compound	space group	system	theory	remark	maximum zone-center phonon frequency (no LO-TO splitting) [cm-1]
Ca₄Cu₄SbAs₃	I4mm	at a pressure of 10 GPa	GGA-PBEsol	without LO-TO splitting	278
InGa₃P₃Sb	P3m1	lattice fixed to that of InGa₃As₃Sb	HSE06	without LO-TO splitting	336
In₂Ga₅Sb₇	I4̄m2	-	PET-OMAD-S (machine-learned potential)	without LO-TO splitting	213
ScAuSe₂	R3m	-	PET-OMAD-S (machine-learned potential)	without LO-TO splitting	281
NbF₄	I4/mmm	uniaxial strain ∥ [100]: -1%	r2SCAN+rVV10	without LO-TO splitting	619
Ag₂O₃	Fdd2	-	GGA-PBEsol	without LO-TO splitting	577
BeZn₂CdS₄	P4̄2m	-	GGA-PBEsol	without LO-TO splitting	491
Y₂C electride	R3̄m	[112̄0], [11̄00] shear strain component = +1.5%	r²SCAN	without LO-TO splitting	402